{"compound": "KBi(CO3)2", "space_group": "C2/c", "method": "r²SCAN shifted to the HSE06 gap with spin–orbit coupling", "refractive index at 589 nm at 20° to the c axis": 1.74, "refractive index along the b axis at 589 nm": 1.88, "RI at 589 nm (vibration direction 44° from a)": 1.88}
{"compound": "La2OS2", "space_group": "Ibam", "method": "r²SCAN shifted to the HSE06 gap", "refractive index along the a axis at 589 nm": 2.47, "refractive index along the b axis at 589 nm": 2.58, "refractive index n_c at 589 nm": 2.49}
{"compound": "Ba2PtAmO6", "space_group": "C2/m", "method": "r²SCAN shifted to the HSE06 gap", "refractive index at 589 nm at 33° to the c axis": 2.64, "RI at 589 nm (vibration direction 13° from a)": 2.79, "refractive index along the b axis at 589 nm": 2.80}
{"compound": "tetragonal MnPtO4", "space_group": "I41md", "method": "r²SCAN+U shifted to the HSE06 gap", "RI at 589 nm (polarization ⊥ c)": 3.07, "refractive index n_c at 589 nm": 3.26}
{"compound": "monoclinic Zn3PI2Br", "space_group": "Pm", "method": "r²SCAN+rVV10 shifted to the HSE06 gap", "refractive index along the b axis at 589 nm": 2.39, "refractive index at 589 nm at 3° to the c axis": 2.39, "n(589 nm) nearly ⊥ bc": 2.43}
{"compound": "monoclinic Ba3F8", "space_group": "Cm", "method": "r²SCAN shifted to the HSE06 gap", "refractive index at 589 nm at 40° to the c axis": 1.53, "refractive index along the b axis at 589 nm": 1.68, "RI at 589 nm (vibration direction 36° from a)": 1.73}
{"compound": "BaV13O18", "space_group": "P1", "method": "r²SCAN+U shifted to the HSE06 gap", "principal refractive index at 589 nm (42° from b)": 1.80, "RI at 589 nm (vibration direction 41° from a)": 2.15, "refractive index at 589 nm at 31° to the c axis": 3.22}
{"compound": "LaO(NO3)", "space_group": "Pcca", "method": "r²SCAN+rVV10 shifted to the HSE06 gap", "refractive index along the a axis at 589 nm": 1.85, "refractive index along the b axis at 589 nm": 1.99, "refractive index n_c at 589 nm": 1.86}
{"compound": "trigonal KCdAu3(CN)6", "space_group": "P312", "method": "r²SCAN shifted to the HSE06 gap with spin–orbit coupling", "RI at 589 nm (polarization ⊥ c)": 2.03, "refractive index n_c at 589 nm": 2.04}
{"compound": "KNa2Ni2O4", "space_group": "P21/c", "method": "r²SCAN+U shifted to the HSE06 gap", "RI at 589 nm (close to the ab-plane normal)": 1.80, "RI at 589 nm (vibration direction 6° from a)": 2.03, "refractive index along the b axis at 589 nm": 3.09}
{"compound": "LuMoO4Cl", "space_group": "P-1", "method": "r²SCAN shifted to the HSE06 gap", "principal refractive index at 589 nm (47° from b)": 1.98, "refractive index at 589 nm at 25° to the c axis": 2.05, "n (λ = 589 nm, E along another direction 47° from b)": 2.07}
{"compound": "monoclinic InSn3Cl7", "space_group": "C2/m", "method": "r²SCAN+rVV10 shifted to the HSE06 gap", "refractive index at 589 nm at 26° to the c axis": 2.32, "RI at 589 nm (vibration direction 43° from a)": 2.41, "refractive index along the b axis at 589 nm": 2.48}
{"compound": "rhombohedral KLi2VCl6", "space_group": "R-3", "method": "r²SCAN+U+rVV10 shifted to the HSE06 gap", "RI at 589 nm (polarization ⊥ c)": 1.72, "refractive index n_c at 589 nm": 1.70}
{"compound": "orthorhombic C8H18ClLiN2O4", "space_group": "Fdd2", "method": "r²SCAN+rVV10 shifted to the HSE06 gap", "refractive index along the a axis at 589 nm": 1.58, "refractive index along the b axis at 589 nm": 1.58, "refractive index n_c at 589 nm": 1.55}
{"compound": "monoclinic Rb4AuHCl2", "space_group": "P2/m", "method": "r²SCAN+rVV10 shifted to the HSE06 gap", "n(589 nm) nearly ⊥ bc": 1.75, "refractive index at 589 nm at 3° to the c axis": 1.77, "refractive index along the b axis at 589 nm": 1.78}
{"compound": "monoclinic K3Sr2PaTe6", "space_group": "C2/m", "method": "r²SCAN shifted to the HSE06 gap with spin–orbit coupling", "RI at 589 nm (close to the ab-plane normal)": 2.53, "refractive index along the b axis at 589 nm": 2.71, "RI at 589 nm (vibration direction 3° from a)": 2.72}